ωB97M-V/SMD//B3LYP-D4 with no outer waters predicts that the reaction [Ge(OH)<sub>4</sub>] + C<sub>2</sub>H<sub>4</sub>O<sub>2</sub> ⇌ [Ge(C<sub>2</sub>H<sub>3</sub>O<sub>2</sub>)(OH)<sub>3</sub>(H<sub>2</sub>O)] in aqueous solution (ligand, in any protonation state: acetate) (remark: not checked against measurements, and ωB97M-V/SMD's mean absolute error on binding constants is 8.1 log units) has a decadic logarithm of K<sub>eq</sub> at 25 °C of -5.5 and a standard Gibbs free energy of reaction at 25 °C of 31.4 kJ/mol.
PBE0-D3(BJ)//ωB97X-D3(BJ) predicts that the gas-phase ion-pair formation e⁻ + P(OMe)3 → P(OMe)2⁺ + OCH3⁻ + e⁻ (remark: not checked against measurements) has a thermochemical onset at 0 K of 8.91 eV.
B2GP-PLYP-D3(BJ)//ωB97X-D3(BJ) predicts that the gas-phase dissociative electron attachment e⁻ + RuCpCl → RuCl⁻ + Cp (remark: not checked against measurements) has a thermochemical onset at 0 K of 3.37 eV.
PBEsol predicts that ZrO<sub>2</sub> with the monoclinic P21/c structure, N incorporated on 3.12% of anion sites, O-site vacancies (1.56%) providing charge compensation (Zr<sub>32</sub>O<sub>61</sub>N<sub>2</sub> cell, energetically most favorable orientation of this phase when held to the polar phase's (001) plane at 0% equibiaxial strain) (remark: not checked against measurements) has a mean strain-clamped static permittivity, electronic plus ionic of 20.6, an out-of-plane static permittivity at fixed strain, long axis along the film normal and twofold axis in plane of 17.5, an average ion-clamped dielectric constant ε<sub>∞</sub> of 5.42, a lowest principal low-frequency permittivity at constant strain, electronic plus ionic of 17.3, an intermediate principal static dielectric constant at constant strain of 22.1 and a largest principal static relative permittivity ε^S of 22.5.
RPBE//rev-vdW-DF2 predicts that Rh(111) slab with a NH<sub>3</sub> adsorbate layer (1.01 nm² surface supercell) (remark: at best metastable in rev-vdW-DF2) has an E<sub>ads</sub> per adsorbate at 7.9 nm⁻² (average, negative = bound) of 0.10 eV.
r²SCAN-D4/SMD//B3LYP-D4 predicts that the aqueous cleavage of the Si-O bond of Si(OSiH3)2(NH2)-OSiH3 (a cluster model of silicon oxynitride) by HF2⁻ (3 further explicit waters, etchant at 1 mol/L, associative path) (remark: this method missed its lab check; in ωB97M-V/SMD it lies below a neighboring minimum, so is no barrier from that side) has a relative Gibbs energy of TS1 (Si-F formation, 25 °C, separated reactants taken as zero) of 33.2 kJ/mol.
one-shot HSE06 on r²SCAN+rVV10 orbitals and geometries gives a free-standing (112) film of 6 cation layers cut from anatase (I41/amd) TiO2 (at +2% biaxial strain, bare) (remark: not checked against measurements) a surface energy (mean of both faces, relative to the equally strained crystal) of 0.79 J m⁻².
PBEsol gives silicon substituted for aluminum at the coincidence-site-lattice (CSL) interface of Al<sub>3</sub>Sc(111) and Ti(0001) (one solute atom per 0.87 nm², with Ti strained -1.6% and -1.6% to fit a 1:4 surface-cell match at 0° rotation) (remark: the same calculation in r2SCAN missed its lab check; an idealized interface, with no sites tried inside the Ti; a lower structure may exist; a lower, rearranged form isn't counted; the conductor would break within itself first) a Rice-Wang embrittlement energy per solute atom, signed negative for embrittlers and positive for cohesion enhancers, solute ending up on the Al<sub>3</sub>Sc fracture surface of -0.04 eV.
r²SCAN+rVV10 predicts that the band of the scissor of NH2 bonded to Si (one mode per cell) at the reacting site after the step NH3(g) → NH2* + H* (at two bonded surface atoms (bare Si and bare Si)) on otherwise H-saturated Si(110) surface (1.3 nm² supercell) (remark: the product may have lower forms) has a harmonic frequency ω of 1564 1/cm and a harmonic vibrational frequency upon H-to-D isotopic substitution of 1164 1/cm.
harmonic transition-state theory on optB88-vdW//rev-vdW-DF2 gives the elementary step cyclo[C(CHC)CH(O)CCHCHCH]* → cyclo[C(CHC)CCHCHCCH(O)]* + H* on the Ru(10-15) surface (remark: the same calculation in rev-vdW-DF2 missed its lab check on barriers) a 200 °C forward rate constant, log10(k/s⁻¹) of 6.0, a 300 °C forward rate constant, log10(k/s⁻¹) of 7.2, a 400 °C forward rate constant, log10(k/s⁻¹) of 8.1 and a log10 of the reverse rate constant in s⁻¹ at 300 °C, per site at unit coverages of 7.3.
transition-state theory on rev-vdW-DF2//r²SCAN+rVV10 predicts that the reaction RuO4 → RuO3* + O* at a full inhibitor layer of (dimethylamino)dimethyl(octyl)silane (bound by SiMe2(nOct)(NMe2) → SiC12H28N* + ½ H2; 1.3 per nm²) on clean copper (111) surface (surface cell area 1.48 nm², p = 10 Pa) (remark: not checked against measurements; with estimated vibrations) has an activation energy for reaction out of the adsorbed state from the Arrhenius equation at 250 °C of 0.90 eV, a base-10 logarithm of the unimolecular rate constant from the adsorbed state in s⁻¹ at 250 °C of 4.5, a log10(k_−1/s⁻¹) for the reverse step at 250 °C of 12.0 and a log10 of the forward rate per site in s⁻¹ at 250 °C, ignoring the reverse reaction of 4.0.
rev-vdW-DF2//r²SCAN+rVV10 predicts that the reaction OH* + EtOH → OEt* + H2O (EtOH = ethanol) on a-HfO<sub>2</sub> (6.7 OH/nm²) (1.19 nm² surface unit cell) (remark: r2SCAN+rVV10 missed its lab check on barriers; one patch of a glass that a learned potential made) has an activation barrier from the adsorbed state of 0.54 eV and a TS energy relative to separated reactants of -0.51 eV.
ωB97M(2)//PBE0-D3(BJ) gives gaseous [VI4]2 (remark: a ground state's spin is unsure) an E<sub>BS</sub> − E<sub>T</sub> (broken-symmetry singlet vs triplet) of 0.5 kJ/mol.
HSE06 on r²SCAN geometries predicts that S-substituted GaAs (F-43m, 3.7% S occupancy on the As site, 8.1×10²⁰ cm⁻³) (neutral dopants in a periodic supercell, undoped r2SCAN lattice parameters, without SOC) (remark: this method missed its lab check; the sampled k-points may miss some valleys) has an optical (conductivity) effective mass of electrons of 0.230 m₀ and an ω<sub>p</sub> (unscreened) of 2.21 eV.
r²SCAN+rVV10 predicts that P42/nmc-phase Hf<sub>0.5</sub>Zr<sub>0.5</sub>O<sub>2</sub> whose cation sites are 12.5% Ga and whose O sites are 3.12% vacant, the vacancies compensating the dopant (-2% biaxial strain relative to the polar phase's (001) plane, lowest-energy orientation for this phase, one Hf<sub>14</sub>Zr<sub>14</sub>Ga<sub>4</sub>O<sub>62</sub> SQS cell) (remark: not checked against measurements; the tetragonal cell is distorted, and is tetragonal only on average) has a shortest lattice parameter of the pseudocubic cell of 4.915 Å, an intermediate edge length of the pseudocubic cell of 5.115 Å and a largest pseudocubic lattice parameter of 5.146 Å.
PBEsol + a wind-force scattering model gives the hop of a host Zr atom into an adjacent Zr vacancy in dizirconium silicide (Zr<sub>2</sub>Si) in #140 (d = 3.38 Å, Δ(x, y, z) = (-0.32, 0, -0.5) in fractional coordinates) (remark: the same calculation in r2SCAN missed its lab check; not relaxed in its magnetic state; the calculated sign isn't robust; its sign is often wrong in transition metals) a wind effective charge–resistivity product K for current along the hop direction (negative if the atom is pushed with the electrons) of 128 μΩ-cm.
PBEsol gives rutile-type TiO<sub>2</sub> with 1 substitutional Al on the Ti sublattice and 1 interstitial H per 8-formula-unit cell (lowest-energy ordering identified, epitaxial (001) film strained biaxially by -2%, P1, parent rutile axes with a ≤ b) (remark: not checked against measurements) a lattice parameter along the a axis of 4.436 Å, a unit-cell edge length b of 4.555 Å, a lattice constant c of 2.972 Å, a volume per f.u. of 30.03 Å^3 and a largest departure of a unit-cell angle from 90° of 0.8 degrees.
transition-state theory on rev-vdW-DF2//r²SCAN+rVV10 predicts that the reaction N-H* + SiH2Cl2 → N-SiH2Cl* + HCl (first ligand exchange) on β-Si<sub>3</sub>N<sub>4</sub>(0001) terminated with 6.0 NH<sub>2</sub> and 6.0 NH groups per nm² (surface cell area 1.50 nm²) (remark: r2SCAN+rVV10 missed its lab check on barriers; the products lie above the transition state; the saddle may be that of another motion) has a log₁₀ of the first-order rate constant for reaction from the adsorbed state, in s⁻¹, at 300 °C of 10.0 and a log₁₀ of the first-order rate constant for reaction from the adsorbed state, in s⁻¹, at 400 °C of 10.4.
LC-ωPBE-D3(BJ)/SMD//B3LYP-D4 gives aqueous Si–Si bond cleavage in Si(OH)<sub>3</sub>-SiH<sub>3</sub> (a cluster model of silicon) by H2O with the assistance of H<sub>3</sub>PO<sub>4</sub> (explicit solvation by 3 further H2O, 1 mol dm⁻³ etchant, by an associative mechanism) (remark: this method missed its lab check) a ΔG(separated reactants → reactant complex) at 25 °C of 27.6 kJ/mol, a G(adduct intermediate) − G(separated reactants) at 25 °C of 81.4 kJ/mol, a free energy of the second transition state (Si–Si bond breaking, 3 hydrogen transfers) with respect to the isolated reactants at 25 °C of 114.3 kJ/mol and a Gibbs free energy of the product complex relative to the separated reactants at 25 °C of -75.5 kJ/mol.
a collision-limit estimate on ωB97M-V//PBE0-D3(BJ) predicts that the gas-phase reaction Zr(OMe)4(PMe3) → Zr(OMe)4 + PMe3 (remark: not checked against measurements) has an upper bound on log10(k∞/s⁻¹) at 200 °C of 12.6.
r²SCAN with half a core hole predicts that an O atom (of a hydroxyl; neighbours Zn at 2.09 Å (which has 4 O), Zn at 2.11 Å (4 O), In at 2.26 Å (6 O); H at 0.975 Å; 0.98 Å from the defect) at interstitial H (charge +1; as a hydroxyl; nearest metals Zn at 2.4 Å, In at 2.5 Å, Zn at 2.6 Å, Ga at 3.3 Å and Ga at 3.7 Å) in low-density amorphous InGaZnO<sub>4</sub> (4.75 g/cm³) (1 eV smearing, energy calibration from the experimental ZnO peak position) (remark: such values missed their lab check; a learned potential made the glass) has a leading-edge position of the O K-edge XAS at σ<sub>abs</sub> = 0.25 Mb of 533.71 eV, an E<sub>centroid</sub> (O K-edge XAS, 528–548 eV) of 539.86 eV, an O K-edge XAS peak position (1st of 2 peaks) of 538.2 eV and an absorption peak position E<sub>peak</sub> at the O K edge (peak 2 of 2) of 542.2 eV.
r²SCAN ΔSCF on r²SCAN+rVV10 geometries gives an Al atom (in CH4Al; bonded to H and C, and to 2 O of the surface) of reacted AlMe (turned into CH4Al (with H from the slab, on O)) on hydroxylated α-Al2O3(0001), with 15.3 bridging OH per nm² (coverage 0.73 per nm²) (remark: its lab check passed, but had no case like this; other products may be lower) an Al 2p3/2 chemical shift referenced to the substrate's own Al 2p3/2 line of -0.05 eV, an Al 2p3/2 initial-state shift vs. the substrate line of -0.28 eV and an Al 2p3/2 XPS shift due to final-state effects, measured from the substrate's own peak of 0.23 eV.
PBEsol + a wind-force scattering model predicts that the jump of one host Si atom into a neighboring Si vacancy in Ni2Si in Pnma (3.11 Å jump with fractional vector -0.5, 0, 0.27) (remark: the same calculation in r2SCAN missed its lab check; may depend on the cell's size; its sign is often wrong in transition metals) has a wind effective charge–resistivity product K for current along the hop direction (negative if the atom is pushed with the electrons) of 116 μΩ-cm.
PBE0-D3(BJ)//ωB97X-D3(BJ) gives the gas-phase dissociative electron attachment e⁻ + TaFCl → TaCl + F⁻ (remark: not checked against measurements; includes a large, rough spin-orbit shift; a ground state's spin is unsure) a thermochemical onset at 0 K of 3.50 eV.
PBEsol gives polar orthorhombic (Pca21) ZrO2 with Al on 6.25% of the cation sites, Sc on 6.25% of the cation sites and compensating vacancies on 3.12% of the O sites (stress-free, one quasi-random Zr28Al2Sc2O62 cell, single domain, axis 1 the long one and 3 along the polarization as counted from fluorite) (remark: not checked against measurements; a more distorted form of the stress-free polar phase is lower) a stiffness tensor element c<sub>44</sub> of 65 GPa, a stiffness tensor element c<sub>55</sub> of 53 GPa and a stiffness tensor element c<sub>66</sub> of 87 GPa.
PBE0-D3(BJ)//ωB97X-D3(BJ) predicts that the gas-phase dissociative ionization e⁻ + WF6(SMe2) → WF5(SMe2) + F⁺ + 2 e⁻ (remark: not checked against measurements) has a thermochemical onset at 0 K of 21.26 eV.
r2SCAN predicts that an O atom (bonded to 4 Zn; to 3 Zn without the defect; 2.79 Å from the defect) at an O vacancy holding two H (charge 0; as two H on metals; the missing O was bonded to 2 Ga and 1 Zn; nearest metals Ga at 1.7 Å, Zn at 1.9 Å, Ga at 2.9 Å, Zn at 3.4 Å and Zn at 3.6 Å) in amorphous Ga-Zn-O with Ga:Zn = 1:5 (remark: not checked against measurements; a learned potential made the glass; includes a lasting rearrangement of the glass; with the core hole its sign may differ) has a ΔE<sub>B</sub>(O 1s, initial state) with respect to the pristine-film O average of -0.72 eV and an initial-state oxygen 1s core-electron binding energy minus that of the same atom without the defect of 0.00 eV.
r2SCAN gives vacancy-mediated lithium diffusion in tungsten monocarbide (WC) in #187 (substitutional on the W site, paired with V_W) a Q<sub>Bader</sub>(Li), lowest-energy state of 0.86 e, a m_Li, lowest-energy state of 0.0 Bohr magnetons, a ground-state relaxation volume of -3.1 Å^3, a nearest lithium-carbon separation in the lowest-energy state of 2.22 Å and a nearest lithium-tungsten separation in the lowest-energy state of 2.76 Å.
HSE06 gives manganese at the gallium position (Mn<sub>Ga</sub>) in wurtzite gallium(III) nitride in #186 (minimum-energy configuration at every charge state) (remark: not checked against measurements) a transition level ε(0/-) measured from the VBM of 1.63 eV, a rate of change with pressure of E<sub>T</sub> − E<sub>V</sub> for the (0/-1) level of 19 meV/GPa and a pressure coefficient of the (0/-1) transition level relative to the conduction band, as depth below the CBM of 19 meV/GPa. As measured, GaN (P63mc) has a defect level above the valence band of 1.8 eV (for Mn, acceptor ionization energy).
RPBE//r²SCAN+rVV10 gives the reaction Zr* + 4 F* + 2 NH3(g) → Zr vacancy + ZrF2(NH2)2(g) + 2 HF(g) at a top Zr atom (originally bonded to 6 F) on β-ZrF<sub>4</sub> (100) facet (surface unit cell of 1.54 nm²) (remark: r2SCAN+rVV10 missed its lab check on which materials etch) an overall reaction energy per atom removed of 3.19 eV.
r²SCAN+rVV10 gives nitrogen-deficient layered hexagonal Al<sub>0.67</sub>Sc<sub>0.33</sub>N (no buckling allowed) with Ca at a cation fraction of 6.25% compensated by vacancies at 2.08% of the nitrogen positions (fully relaxed, single Al<sub>29</sub>Sc<sub>16</sub>Ca<sub>3</sub>N<sub>47</sub> SQS) a V/N<sub>cation</sub> of 22.68 Å^3 and a c/a of 1.234.
r²SCAN+rVV10 predicts that the ligand transfer F* + Hacac → acac* + HF, which hands acac to a top Mg atom (originally bonded to 5 F) on MgF2(110) (1.58 nm² cell) (remark: this method missed its lab check on barriers; a lower path may exist; no saddle was found; the product has a lower form) has an activation energy from the adsorbed state of 2.46 eV.